DFT results

[r2SCAN+rVV10] single Ta adatom on α-cristobalite SiO2(101) with 4.9 single silanols per nm², before reaction with the surface (remark: this method missed its lab check; rests on an intact structure that is metastable against reacting with the surface): Eb = E_slab + E_atom − E_slab+atom = 1.22 eV
[r2SCAN ΔSCF on r2SCAN+rVV10 geometries] hydroxylated α-Al₂O₃(0001) (15.3 bridging OH/nm²), F atom (in a molecule with no bond to the surface; bonded to C; one of 6 alike) of intact adsorbed hexafluoroacetylacetone (enol), adsorbate coverage of 0.73 per nm² (remark: its lab check passed, but had no case like this; at best metastable, as a reacted form is lower; less sure, as electrons probably drifted into a level that the hole pulls down): binding energy Eb of the fluorine 1s level with respect to the vacuum level of the surface without adsorbates (calibrated to one measured line) = 693.50 eV
[transition-state theory on r2SCAN+rVV10] a-SiO_x with x = 1.5 (simulation cell: Si₄₄O₆₆), reaction Si-O + HF → Si-F + H-O of one molecule with one Si-O bond, at one 1.65 Å bond picked for a low product, with the attacked Si bonded to 2 O and 2 Si, and the leaving O to 2 Si at an angle of 153° to the bond (remark: not checked against measurements; the glass is a bond-switching model; no tunnelling or back reaction): log10 of the attempt frequency in s⁻¹ at 900 °C, including the zero-point energy factor = 11.9
[r2SCAN+rVV10] bare NiAl(110), etch step Cl2(g) → 2 Cl (each on 1 Al and 2 Ni) (Cl2 breaking its Cl-Cl bond), 0.92 nm² cell (remark: not checked against measurements; no saddle was found): activation energy from the initial state = 0.00 eV
[rev-vdW-DF2] bare anatase TiO2(101), ordered monolayer of the sulfonic acid C6H6O3S (R-SO3H → RSO3* + H*, R = phenyl, H* on a surface anion), 5.17 molecules per nm², 2 per cell (remark: not checked against measurements): reaction energy per molecule relative to the uncoated surface and gas-phase molecules (negative = favorable) = -1.41 eV, monolayer formation energy per unit area from the uncoated surface and the gas (negative if favourable) = -7.3 eV/nm²
[harmonic transition-state theory on RPBE//rev-vdW-DF2] elementary step NbI₅(ads) + H(ads) → NbI₄(ads) + HI(ads) on the Si-terminated (101̄2) surface of NbSi₂ (remark: further bonds break past the saddle): log10 of the site-normalized forward rate constant in s⁻¹ at unit coverages, 200 °C = -2.0, log10 of the site-normalized forward rate constant in s⁻¹ at unit coverages, 300 °C = 0.7, log10 of the site-normalized forward rate constant in s⁻¹ at unit coverages, 400 °C = 2.6
[transition-state theory with Eckart tunneling on r2SCAN-D4//ωB97X-D3(BJ)] gas-phase ligand-exchange reaction In(CH₃)₃ + Si₂H₆ → InH(CH₃)₂ + CH₃SiH₂SiH₃ (remark: not checked against measurements): common logarithm of the high-pressure limiting rate coefficient in cm³ molecule⁻¹ s⁻¹ at 100 °C = -30.6, common logarithm of the high-pressure limiting rate coefficient in cm³ molecule⁻¹ s⁻¹ at 200 °C = -27.3, common logarithm of the high-pressure limiting rate coefficient in cm³ molecule⁻¹ s⁻¹ at 300 °C = -25.1, common logarithm of the high-pressure limiting rate coefficient in cm³ molecule⁻¹ s⁻¹ at 400 °C = -23.6
[harmonic transition-state theory on r2SCAN+rVV10//rev-vdW-DF2] MoSi₂(101̄1) surface reaction CH₃OH* → CH₂OH* + H* (hexagonal crystal structure, Si-terminated slab) (remark: the same calculation in rev-vdW-DF2 missed its lab check on barriers): log10 of the forward rate constant in s⁻¹ at 200 °C = -1.6, log10 of the forward rate constant in s⁻¹ at 300 °C = 0.7, log10 of the forward rate constant in s⁻¹ at 400 °C = 2.4, log₁₀ of the surface reaction probability per collision from the gas phase at 300 °C = -9.8
[optB88-vdW//rev-vdW-DF2] an adlayer of NO on Sc/Si-terminated ScSi(010) (axes c < a < b), 1.16 nm² cell (remark: not checked against measurements; the surface itself rearranges; at best metastable in rev-vdW-DF2; the program warned about an electronic state; may be far too high, as forms that rebuild the surface were set aside): average binding energy per adsorbate at 8.6 per nm², with negative meaning bound = -3.47 eV
[HSE06 on r2SCAN+rVV10 geometries] orthorhombic LaGaO3 (Pnma): theoretical band gap = 5.5 eV; vs observed: band gap = 4.4 eV (orthorhombic perovskite)
[LAK ΔSCF on r2SCAN geometries] amorphous InGaZnO4 of low density (5.24 g/cm³), Zn atom (neighbours O at 1.89, 1.97, 1.97 and 2.05 Å; nearest metal Zn at 2.77 Å), defect-free, quenched sample 1 (remark: not checked against measurements; a learned potential made the glass): Zn 2p core-level shift (CLS) from the mean Zn binding energy in the pristine film = 0.12 eV
[PBEsol] Sc,Mo-codoped polar orthorhombic ZrO₂ (Pca2₁) with 6.25% Sc and 3.12% Mo on the cation sites, σ = 0, single SQS configuration, Zr₂₉Sc₂MoO₆₄ (remark: not checked against measurements): a = 5.253 Å, b-axis lattice parameter = 5.039 Å, lattice parameter c = 5.064 Å